Calculations on a (0 1 0) slab of BiGaO3 (Cmc21) with r²SCAN yield a surface energy of 0.65 J/m2.

Calculations on BaLa3Ga4 (Pmmm) with r²SCAN+rVV10 yield a net magnetic moment μ of 0.06 μ_B/atom.